Calculated properties

r²SCAN gives In2SeS4 (space group I4/m) a mean atomic volume of 24.8 Å³ per atom.
PET-OMat-S (machine-learned potential) gives trigonal Br1 Cl2 Cs3 (space group P-3m1) a mean atomic volume of 46.4 Å³ per atom.
r²SCAN gives the (100) facet of tetragonal Ba1 La1 Ni1 O6 Ru1 (space group I-4) (11.1 Å thick film) an IP of 5.35 eV.
MS2 predicts that cubic S8 Sb4 Si1 (space group F-43m) has a mean atomic volume of 25.6 Å³ per atom.
HSE06 predicts that orthorhombic Au5 In3 (space group Cmcm) has a density of states N(E) averaged over approximately E_F ± 0.4 eV of 0.264 states/eV per atom.
PBEsol predicts that a V(Sc)^{0} center in hexagonal Co3 Sc2 Si1 (space group P63/mmc) (36-atom supercell, elemental reference states) has a defect formation energy of 3.02 eV.
r²SCAN predicts that a V(Na)^{0} center (site 1 of 2) in rhombohedral Cd1 Cl6 Na2 Pb1 (space group R3) (30-atom supercell, elemental reference states) has a defect formation energy of 4.78 eV.
HSE06 gives a Ba(K) center in monoclinic H3 K1 O2 (space group P21/c) (1 in every 8 substituted) (remark: doubtful: the cell isn't fully relaxed) a theoretical maximum bandgap in the neighbourhood of the Fermi energy of 5.539 eV and a theoretical HOMO-LUMO gap of 0.000 eV.